Calculated properties

With GFN1-xTB (tight binding), we obtain for ScIn7N8 in C2/m a wavenumber of the lowest-lying optical phonon at the Brillouin zone centre (negative if imaginary) of 102.1 cm⁻¹.